{"compound": "GaN", "space_group": "P63mc", "system": "wurtzite structure, in tension along [0001], other stresses relaxed", "method": "r2SCAN", "length of the most stretched Ga–N bond at 0% tensile strain [Å]": 1.955, "length of the most stretched Ga–N bond at 1% tensile strain [Å]": 1.966, "length of the most stretched Ga–N bond at 2.5% tensile strain [Å]": 1.983, "length of the most stretched Ga–N bond at 5% tensile strain [Å]": 2.017, "length of the most stretched Ga–N bond at 7.5% tensile strain [Å]": 2.060, "length of the most stretched Ga–N bond at 10% tensile strain [Å]": 2.115}